Calculated properties

r2SCAN+rVV10 predicts that AlHF2 (P-1) has a formation energy per atom of -2.60 eV atom⁻¹.
r2SCAN+rVV10 gives Ta3O4F7 (C2/m) a magnetic moment of 0.00 μB per atom.